Calculated properties

Task: estimate the PBEsol result for CsGaP(100) surface (space group Immm, orthorhombic) (d_slab = 5.8 Å).
Answer: surface energy 0.69 J/m2

Task: estimate the PBEsol result for LaYNi₂Ge₄(110) surface (space group Amm2, orthorhombic) (d_slab = 4.4 Å).
Answer: surface energy 1.39 J/m2